First-principles data

We ran HSE06 on K2SI3Br3 in Fmm2, #42 ((001)-plane biaxial strain: +0.8%) and found that its mean electron mass is 0.31 electron masses.